DFT results

Bi6O4S5 (I4/mmm) was studied in r²SCAN+rVV10, where its density equals 8.06 g/cm³, its energy above competing phases equals 6 meV/atom and its cohesive energy equals 3.69 eV/atom. Within r2SCAN, CaCu5 (P6/mmm) is found to have a density of 6.72 g/cm³, a cohesive energy of 3.71 eV/atom and a states at Fermi level of 0.38 per eV per atom. CuInSnTe4 (I-4) was studied in r²SCAN+rVV10, where its density equals 5.92 g/cm³, its energy above competing phases equals 10 meV/atom and its cohesive energy equals 3.16 eV/atom. CaLa5In2 (I4/mmm) was studied in PBEsol, where its density equals 6.50 g/cm³ and its states at Fermi level equals 1.15 per eV per atom. CoBeAl (P4/nmm) was studied in r2SCAN, where its density equals 4.97 g/cm³, its energy above competing phases equals 185 meV/atom, its cohesive energy equals 4.28 eV/atom and its states at Fermi level equals 0.32 per eV per atom. Li2PtZn (F-43m) was studied in PBEsol, where its density equals 8.51 g/cm³ and its states at Fermi level equals 0.27 per eV per atom. Within r2SCAN, LiNb2Pd2 (I4/mmm) is found to have a density of 8.77 g/cm³, an energy above competing phases of 3 meV/atom, a cohesive energy of 4.84 eV/atom and a states at Fermi level of 0.57 per eV per atom. PtCd (P4/mmm) was studied in r2SCAN, where its density equals 15.01 g/cm³, its energy above competing phases equals -56 meV/atom, its cohesive energy equals 3.78 eV/atom and its states at Fermi level equals 0.26 per eV per atom.